DFT results

Formula  Space group  Method  Energy separation between the two highest valence bands [eV]
monoclinic CsIO8Se2  C2/m, no. 12  r2SCAN meta-GGA  0.50
triclinic C26H28N6O4S2  P-1, no. 2  r2SCAN+rVV10  0.08
monoclinic ClCs6Ho21S34  C2/m, no. 12  r2SCAN+rVV10  0.01
rhombohedral KPt2Se3  R-3m, no. 166  r2SCAN+rVV10  0.21
orthorhombic Ba3NbOP3  Pnma, no. 62  r2SCAN+rVV10  0.00
Ga6SnTe10  C2  r2SCAN+rVV10  0.18
trigonal Mn2O8Zn  P-3, no. 147  r2SCAN+rVV10  0.00
trigonal Br4I3SeTa3  P3m1, no. 156  r2SCAN+rVV10  0.00
antiperovskite BiMg3N  -  r2SCAN meta-GGA  0.00
B2 BrRb  -  r2SCAN+rVV10  0.72
monoclinic MgBr2·6H2O  C2/m, no. 12  r2SCAN+rVV10  0.21
monoclinic O3PdTe  C2/m, no. 12  r2SCAN+rVV10  0.00
tetragonal Cl2H2Zn  P42/mmc, no. 131  r2SCAN+rVV10  0.00
rhombohedral Cu3K2RbSb2  R-3m, no. 166  r2SCAN+rVV10  0.00
NaGaPH  P3m1  r2SCAN meta-GGA  0.00
Na2Zr(OH)6  P-3  r2SCAN+rVV10  0.00